Simulation summary

Crystal & Space group & Functional & Result \\
\hline
HfAgNiAl & P63mc & r²SCAN+SOC & density of states within about 0.2 eV of the Fermi energy 0.551 states/eV per atom \\
SrPt₂As₂ & I4/mmm, No. 139 & PBEsol & density of states within about 0.2 eV of the Fermi energy 0.438 states/eV per atom; Hill shear modulus 33.19 GPa; VRH Young's modulus 90.54 GPa; elastic constant C11 168.7 GPa; elastic constant C12 77.99 GPa; elastic constant C13 87.14 GPa \\